First-principles data

[PBEsol ΔSCF on r2SCAN+rVV10 geometries] W(110) (clean surface), surface W atom (bonded to H and 10 W, and to C of the adsorbate; level with the adsorbate-free surface's top heavy atom; one of 3 alike) beside reacted Pt(MeCp)Me3 (split into C8H13Pt (on W) and CH3 (on W)), coverage = 0.88/nm2 (remark: its lab check passed, but had no case like this; other products may be lower): W 4f7/2 core-level binding energy (CLBE, Fermi-level reference, aligned to one measured peak) = 31.21 eV, ΔEB(W 4f7/2) relative to the substrate line = -0.18 eV